[r2SCAN+rVV10 with HSE06 band edges] I-42d CaGeN2(100) on C2/c Nb2O5(100): ΔEv (CaGeN2 relative to Nb2O5) = 1.40 eV, ΔEc (CaGeN2 relative to Nb2O5) = 1.30 eV